{"formula": "YAlIn2F8", "sg": "P-1", "xc": "DFT (r2SCAN)", "remark": "doubtful", "hole eff. mass (directional harmonic avg.) [m_0]": 1.097}
{"formula": "CdAu2Al", "sg": "P4/mmm", "xc": "DFT-PBEsol", "remark": "without LO-TO splitting", "highest optical phonon frequency at Γ [cm^-1]": 172}
{"formula": "tetragonal ordered RuGe0.5Sn0.5", "sg": "P4/mmm", "xc": "hybrid DFT (HSE06)", "bulk modulus [GPa]": 221}
{"formula": "trigonal Mg3ZnSi2O8", "sg": "P-3m1", "xc": "DSH", "calculated band gap [eV]": 8.19}
{"formula": "monoclinic BaMgB2O5", "sg": "C2", "xc": "SCAN+rVV10", "calculated direct band gap [eV]": 5.361}
{"formula": "triclinic SrPbCl2I2", "sg": "P-1", "xc": "rVV10", "conduction-band effective mass [m_0]": 0.81}
{"formula": "tetragonal AgInSiTe4", "sg": "I-4", "xc": "DFT (r2SCAN)", "E_f [eV per atom]": -0.26}
{"formula": "orthorhombic CsBi2F7", "sg": "Cmmm", "case": "at 5 GPa", "xc": "r²SCAN0", "calculated band gap [eV]": 5.92}
{"formula": "monoclinic GePtS3Se", "sg": "C2/m", "xc": "hybrid DFT (HSE06)", "remark": "doubtful: it includes the strain energy of another functional's geometry", "E_f [eV per atom]": -0.38}
{"formula": "rhombohedral Rb3ScAl2Sb3H3", "sg": "R3", "xc": "PET-OMat-S (machine-learned potential)", "volume per atom [Å^3/atom]": 29.3}
{"formula": "monoclinic MgCdZn2TeSe3", "sg": "Cm", "case": "+2.25% shear strain between [010] and [001]", "xc": "DD-r²SCANH", "calculated direct band gap [eV]": 2.615}
{"formula": "rhombohedral ordered Mg0.25Cd0.75Te", "sg": "R3m", "xc": "DFT-PBEsol", "remark": "without LO-TO splitting", "highest optical phonon frequency at Γ [cm^-1]": 259}
{"formula": "TaFeIrAl", "sg": "F-43m", "xc": "LDA+SOC", "density of electronic states g(E) within roughly 0.2 eV on either side of the Fermi level [states/eV per atom]": 0.492, "largest local magnetic moment (spin contribution) [μ_B]": 0.986, "largest orbital moment magnitude on any atom [μ_B]": 0.009}
{"formula": "hexagonal MnAu5", "sg": "P-62m", "case": "at 6 GPa", "xc": "hybrid DFT (HSE06)", "net magnetic moment μ [μB/atom]": 0.76}
{"formula": "orthorhombic Li2GeSe3", "sg": "Imm2", "case": "+2% biaxial strain in the (001) plane, other dimensions held", "xc": "hybrid DFT (HSE06)", "calculated direct band gap [eV]": 1.566, "ΔE vs. the undeformed cell [meV per atom]": 4.240, "half-trace of the in-plane stress tensor (compression negative) [GPa]": 1.377}
{"formula": "CdZn3Se3Te", "sg": "P3m1", "case": "+0.75% uniaxial strain along [11-20]", "xc": "DFT (r2SCAN)", "⟨ε⊥⟩ [%]": -0.220}
{"formula": "hexagonal Ca4N2ClI", "sg": "P-6m2", "case": "-1% uniaxial strain along [11-20]", "xc": "hybrid DFT (HSE06)", "volume per atom [Å^3/atom]": 20.8}
{"formula": "cubic MoCu2", "sg": "Fd-3m", "xc": "DFT (r2SCAN)", "volume per atom [Å^3/atom]": 12.6}
{"formula": "orthorhombic KTlSeS", "sg": "Ima2", "case": "+1.5% uniaxial strain along [010]", "xc": "MS-PBEl", "calculated direct band gap [eV]": 1.696}
{"formula": "cubic MgYAg2", "sg": "Fm-3m", "xc": "PET-MAD-S 1.6 (machine-learned potential)", "volume per atom [Å^3/atom]": 21.4}
{"formula": "orthorhombic ordered Sc0.25Al0.75N", "sg": "Amm2", "case": "at 5 GPa", "xc": "DFT (r2SCAN)", "remark": "without LO-TO splitting", "highest optical phonon frequency at Γ [cm^-1]": 762}
{"formula": "trigonal Ag3Te2", "sg": "P-3m1", "xc": "PET-OMAD-S (machine-learned potential)", "bulk modulus [GPa]": 62}
{"formula": "monoclinic Po3TeSe8", "sg": "P2/m", "xc": "r²SCAN+D3(BJ)", "remark": "doubtful", "hole eff. mass (directional harmonic avg.) [m_0]": 0.447}
{"formula": "rhombohedral ordered MgS0.5Se0.5", "sg": "R-3m", "case": "-3% biaxial strain in the (0001) plane, other dimensions held", "xc": "DFT (r2SCAN)", "ΔE vs. the undeformed cell [meV per atom]": 21.15, "half-trace of the in-plane stress tensor (compression negative) [GPa]": -6.297}
{"formula": "trigonal Zr3S4Te2", "sg": "P-3m1", "case": "at 6 GPa", "xc": "DFT (LDA)", "lowest zone-centre optic mode frequency (negative when imaginary) [cm^-1]": 35.25}
{"formula": "PtNi2Cu3", "sg": "P-6m2", "xc": "hybrid DFT (HSE06)", "remark": "without LO-TO splitting", "highest optical phonon frequency at Γ [cm^-1]": 261}
{"formula": "L12 TiPt3", "sg": "Pm-3m", "xc": "DFT (LDA)", "density of electronic states g(E) within roughly 0.4 eV on either side of the Fermi level [states/eV per atom]": 0.776}
{"formula": "orthorhombic Ba2HfO4", "sg": "Pbam", "xc": "DFT-PBEsol", "volume per atom [Å^3/atom]": 16.4}
{"formula": "Na2SrPbI6", "sg": "R3", "xc": "hybrid DFT (HSE06)", "calculated direct band gap [eV]": 4.232}
{"formula": "BAlPSb", "sg": "R3m", "xc": "DFT (r2SCAN)", "lowest zone-centre optic mode frequency (negative when imaginary) [cm^-1]": 104.5, "Tr(κL)/3 at 300 K [W m-1 K-1]": 83.23, "lattice thermal conductivity perpendicular to the c axis at 300 K [W m-1 K-1]": 94.18, "lattice thermal conductivity in the c direction at 300 K [W m-1 K-1]": 61.34, "orientation-averaged phonon thermal conductivity at 300 K for isotopically pure material [W m-1 K-1]": 86.95}
{"formula": "CsF2", "sg": "I4/mmm", "xc": "r²SCAN+SOC", "density of electronic states g(E) within roughly 0.2 eV on either side of the Fermi level [states/eV per atom]": 0.557, "Fermi-surface average of vF [10⁵ m/s]": 4.179}
{"formula": "tetragonal RbInS2", "sg": "I4/mcm", "xc": "optB88-vdW", "conduction-band effective mass [m_0]": 0.29}